Formula & Symmetry & Functional & Result \\
\hline
W7Zn & Im-3m & r2SCAN & B0 293 GPa \\
barium acetylide & P3121 & a search for surface states (r2SCAN) & semilocal-DFT surface bandgap 2.42 eV \\
Sr4Fe4O11 & Cmmm & r2SCAN+U & net magnetic moment μ 0.00 μB/atom \\
Na2AgAs & Pnma & r2SCAN+rVV10 & ΔEf -0.40 eV atom⁻¹ \\